formula	space group	system	theory	volume [Å³/atom]
Ca1 Cd1 Cu4 O6	Pmm2, No. 25	-	BEEF-vdW	12.9
ordered HgS₀.₄Se₀.₆	R3m, No. 160	-	Stillinger-Weber (force field)	26.9
Ga2 Hf1 Mg1 O6	R3, No. 146	-	MACE-MPA-0 (machine-learned potential)	10.8
Al1 N2 Y1	P3m1, No. 156	uniaxially strained by -1.5% along [11̄00]	DFT-PBEsol	14.0
Na1 Sb1 Se2	R3̄m, No. 166	+1.5% biaxial strain parallel to (112̄0)	PET-OMat-S (machine-learned potential)	27.0
Eu3 Se2 Sn2 Te3	R3m, No. 160	-	MACE-MPA-0 (machine-learned potential)	32.2
Al1 Cu2 Ta1	P4mm, No. 99	-	rSCAN	13.9
ScCdNi4	F-43m	-	r2SCAN+rVV10	13.0